Simulation summary

crystal, system, method, remark, shortest bond from adsorbate Al to surface Co [Å], shortest bond from adsorbate Al to surface Al [Å], shortest bond from adsorbate H to surface Co [Å], Al-C bond length within the adsorbate [Å], C-H bond length within the adsorbate [Å], Al-H bond length within the adsorbate [Å]
AlH(CH3) on Al/Co-terminated CoAl(110) in the presence of preadsorbed CH3 (6.6 × 10¹⁴ cm⁻²), surface cell area 0.91 nm², rev-vdW-DF2, "the layer rearranges into a higher form than its reference, and a lower one may exist", 2.32, 2.77, 1.53, 1.96, 1.10, 1.90